Simulation summary

reaction Hf(CH3O)(MeCp)2(CH3)* → Hf(cyclo[C(CH2)CHCHCHCH])(CH3O)(MeCp)(CH3)* + H* on Si-terminated HfSi(210) (axes b < c < a) by rev-vdW-DF2 -> C-H separation at the saddle point for the dissociating bond 1.63 Å, magnitude of the imaginary frequency at the transition state in the rigid-slab approximation 1015 cm^-1, Bader charge on the adsorbate in the transition state (net) -0.80 e, zero-point energy correction to the forward activation energy -0.21 eV
CuAu-I ordered InGaAs2 in P-4m2, Os on Ga's site, an ordered alloy, in its lowest form at each charge by HSE06 (remark: not checked against measurements) -> relaxation volume of the defect with charge +1, electron chemical potential at the VBM -2.4 Å³, charge-state +1 relaxation volume, Fermi level pinned to the conduction band edge 14.2 Å³, dE_f/dε_∥ ((001) biaxial strain, tension positive, charge state +1, EF = E_VBM) -19 meV/%, dE_f/dε under uniaxial stress ∥ [100] (tetragonal setting, tensile ε > 0, charge state +1, EF = E_VBM) -9 meV/%
amorphous oxide of In and Zn in the atomic ratio 1:5, Zn atom (bonded to 4 O at 1.89 to 2.06 Å), melt-quench model no. 3, without defects by r2SCAN (remark: such values missed their lab check; a learned potential made the glass) -> C_Q (e²qQ/h) of ⁶⁷Zn -21.1 MHz, EFG asymmetry parameter η 0.85
rutile TiO2, Hg-on-Ti substitution (Hg_Ti), M_tot = 0 μ_B at q = +2, M_tot = 1 μ_B at q = +1 by HSE06 (remark: one charge is never the lowest (negative U); depends on the cell's size; such values missed their lab check) -> photoluminescence linewidth at 0 K for recombination of a conduction-band electron with the defect in charge state +2 0.58 eV
amorphous InGaZnO_x (In/Ga/Zn molar ratio 2/3/1), O atom (bonded to 2 In and 1 Ga; 3.16 Å from the defect) at an O vacancy (charge 0; the missing O was bonded to 1 In, 2 Ga and 1 Zn; nearest metals In at 1.6 Å, Ga at 1.7 Å, Ga at 2.3 Å, Zn at 2.8 Å and Ga at 3.4 Å) by r2SCAN (remark: not checked against measurements; a learned potential made the glass; with the core hole its sign may differ) -> O 1s BE shift (initial state only) vs. mean O BE of the defect-free film -0.22 eV, O 1s binding energy shift in the initial-state approximation, relative to the same atom without the defect -0.19 eV
diffusion of S along the fcc Rh Σ5 (210)[001] symmetric tilt GB by RPBE (remark: the same calculation in r2SCAN missed its lab check) -> vacancy-mediated migration barrier of substitutional S on Rh sites along [001], as an S–vacancy pair 0.93 eV, vacancy-mediated migration barrier of substitutional S on Rh sites along [1-20], as an S–vacancy pair 1.25 eV, migration activation energy Em of interstitial(cy) S parallel to [001] 1.04 eV, migration activation energy Em of interstitial(cy) S parallel to [1-20] 1.36 eV
amorphous HfO2 with 6.7 OH groups/nm², Cl atom (bonded to W, and to Hf of the surface) of intact adsorbed WCl6, coverage 0.84 × 10¹⁴ cm⁻² by PBEsol ΔSCF on r²SCAN+rVV10 geometries (remark: not checked against measurements; one small patch, and a learned potential made the glass; at best metastable, as a reacted form is lower; a bond of the surface opens) -> Cl 2p3/2 core-level shift (CLS) from the line of Cl bound to W in gas-phase WCl6 -3.19 eV
CH3C adsorbed on Al/Cu-terminated θ-CuAl2(101) by rev-vdW-DF2 (remark: this method missed its lab check) -> E_f (vs. CH4(g), H2(g)) 2.43 eV
gaseous Co(CO)(NO)(OH2), name: aqua(carbonyl)(nitrosyl)cobalt by G0W0@ωB97X-D3(BJ)//ωB97X-D3(BJ) (remark: not checked against measurements; spin-contaminated) -> negative of the energy of occupied level 19 relative to vacuum, counted from the highest, degenerate levels grouped 33.5 eV, negative of the energy of occupied level 20 relative to vacuum, counted from the highest, degenerate levels grouped 34.5 eV
one F atom on free-standing graphene with a divacancy rebuilt as three pentagons and three heptagons by HSE06-D3(BJ) on r²SCAN+rVV10 geometries (remark: r2SCAN+rVV10 missed the one such barrier measured; bonds of the sheet break open; the atom probably desorbs more easily than it passes; partly strain, at r2SCAN+rVV10's lattice constant) -> permeation barrier across the sheet relative to the landing site 4.29 eV
amorphous oxide of In and Zn in the atomic ratio 2:1, O atom (neighbours Zn at 1.97 Å (which has 4 O), In at 2.11 Å (4 O), In at 2.17 Å (6 O); 2.33 Å from the defect) at an O vacancy (charge +2; the missing O was bonded to 3 In and 1 Zn; nearest metals In at 2.1 Å, In at 2.2 Å, Zn at 2.3 Å, In at 2.7 Å and Zn at 3.2 Å), smeared by 1 eV, energy axis anchored to the peak position measured for ZnO by r²SCAN with half a core hole (remark: such values missed their lab check; a learned potential made the glass; includes a lasting rearrangement of the glass) -> O K-edge XANES onset energy at σ = 0.25 Mb 530.75 eV, O K-edge XAS intensity-weighted average energy (IWAE, 528–548 eV) 537.98 eV, O K-edge XANES peak energy (peak 1 of 4) 533.0 eV, O K-edge XAS peak position (peak 2 of 4) 537.5 eV, energy position of peak 3 of 4 in the O K-edge absorption spectrum 540.2 eV, 4th peak energy in O K-XANES (of 4 peaks) 544.0 eV
the aqueous reaction HF + [Si(O)(OSiH3)3]⁻ → SiH3(OH) + [Si(O)F(OSiH3)2]⁻, undissociated molecules at 1 mol/L in pure water, no explicit solvent by ωB97M-V/C-PCM//B3LYP-D4 (remark: checked against only a few measurements; continuum solvation is poor at so high a charge) -> Gibbs free energy change for the reaction at 25 °C -35.6 kJ/mol